According to DFT (r2SCAN), substitutional Cu solute on the Os site at the (0001) deformation fault (I2) in Os [P63/mmc, No. 194] (remark: this method missed its lab check; the reference site may not be converged) has a Δγ per 1% of sites (dilute random solution estimate) of -25.6 mJ/m². According to r2SCAN (VASP), Ga_Al at the (111) CTB in Al3Sc [Pm-3m, No. 221] (reflection twin) (remark: not checked against measurements; no larger than its uncertainty) has a change in the fault energy per 1% of sites (of the Al sites, estimated for a dilute random solution) of 0.2 mJ/m².